DFT results

[SevenNet-0 (machine-learned potential)] alpha-CuInSe2, ε_biax = -1.5% in the (001) plane: E_strained − E_unstrained = 1.632 meV per atom, mean in-plane stress σ_∥ (positive = tensile) = -0.708 GPa
[PBE+D3(BJ)] Sb2Te3, sheet, -0.5% biaxial strain in its plane: electron affinity (EA) = 4.04 eV
[MACE-MPA-0+D3(BJ) (machine-learned potential)] Y3In4AlN8 (C222), uniaxial strain ∥ [100]: +4.5%: E_strained − E_unstrained = 15.75 meV per atom, uniaxial stress (tension positive) = 8.243 GPa
[PBEsol+D3(BJ)] Rb2Ca2AsSb (P4mm), +1.5% biaxial strain parallel to (001), zero out-of-plane strain: E_strained − E_unstrained = 2.365 meV per atom, mean in-plane stress σ_∥ (positive = tensile) = 0.754 GPa
[MACE-MPA-0 (machine-learned potential)] Fe3C2 (I4/mmm), ε_biax = +0.5% in the (001) plane: volume = 9.1 A^3/atom
[SCAN] ordered Ga0.5In0.5As (P4/mmm) (remark: doubtful: it includes the strain energy of another functional's geometry): enthalpy of formation = 0.19 eV per atom
[revPBE] Hf2ZrTiN4 (P2/m): DOS within ~0.2 eV of E_F = 0.354 states/eV per atom
[GGA-PBEsol] BaSrHfSnO6 (P4/nmm) (remark: without LO-TO splitting): top zone-centre optical mode = 832 cm-1